First-principles data

Mg2Cd2ZnS5 (space group I-4m2, No. 119) by PET-MAD-S 1.6 (machine-learned potential) => formation energy -1.20 eV per atom
Ca3Se2Te (space group P-3m1, No. 164) by DFT (LDA) => formation energy -1.95 eV per atom
GeScSbSe (space group P3m1) by rVV10 => formation energy -0.57 eV per atom
LiIrSe2 (space group P-3m1, No. 164) by DFT (LDA) => formation energy -0.67 eV per atom
Sr4AlGa3O10 (space group Fmm2, No. 42) by DFT (LDA) (remark: doubtful: it includes the strain energy of another functional's geometry) => formation energy -2.77 eV per atom
InAgSn8 (space group C222, No. 21) by DFT-HSE06 => formation energy 0.14 eV per atom
Y2SiTe (space group P4/mmm, No. 123) by DFT-HSE06 => formation energy -1.20 eV per atom
NbSO (space group Pm) by DFT-r2SCAN (remark: doubtful: it includes the strain energy of another functional's geometry) => formation energy -1.82 eV per atom
La4Pt2Zn3Ag3 (space group Fmm2, No. 42) by r2SCAN+D3(BJ)-ATM => formation energy -0.62 eV per atom
NbPdAl (space group P63/mmc, No. 194) by DFT-HSE06 => formation energy -0.58 eV per atom
RuGe (space group R-3m, No. 166) by r2SCAN+SOC => formation energy 0.20 eV per atom
ordered GeTe0.25Se1.75 (space group P3m1, No. 156) by DFT-r2SCAN => formation energy -0.11 eV per atom
Sr2PtPd3 (space group R-3m, No. 166) by rev-vdW-DF2 => formation energy -0.72 eV per atom
ScWB2 (space group Amm2, No. 38) by DFT-HSE06 (remark: doubtful: it includes the strain energy of another functional's geometry) => formation energy -0.59 eV per atom
Mg2Cd4SeTe5 (space group P3m1, No. 156) by DFT-PBEsol => formation energy -0.55 eV per atom
TaMn4Ru (space group F-43m, No. 216) by WC => formation energy -0.16 eV per atom